Computed values

Within r2SCAN+rVV10, CsRb₂OCl (space group Amm2) is found to have a m_e* of 0.43 m_e.
Sr₂GaSbS₅ (space group Cmc2₁) was studied in r²SCAN, where its m_e* equals 0.39 m_e.
ordered Cs₀.₅Rb₀.₅NO₃ (space group C2/c) was studied in r²SCAN, where its m_e* equals 2.30 m_e.
Within r²SCAN, Ba₂Sr₂La₂Cu₆O₁₃ (space group Fmm2) is found to have a m_e* of 1.00 m_e.
KSrScBr₆ (space group P3̄1c) was studied in r2SCAN+rVV10, where its m_e* equals 23.00 m_e.
Within r2SCAN+rVV10, C₃H₅CuN₄S (space group P2₁/c) is found to have a m_e* of 7.70 m_e.
LiCuU2O2Se2 (space group P-4m2) was studied in r²SCAN, where its m_e* equals 0.79 m_e.
Within r²SCAN, LiCa3OsO6 (space group R-3c) is found to have a m_e* of 3.20 m_e.